rev-vdW-DF2 gives a substitutional Nb impurity at a lattice site 3.1 Å beneath the (100) surface of W a signed vertical distance of Nb above the clean slab's top atoms of -3.06 Å, a displacement Δr of Nb from its nominal lattice site of 0.01 Å, a nearest Nb–W separation of 2.74 Å, a Nb Bader charge of 0.72 e and a largest atomic displacement in the host lattice of 0.03 Å.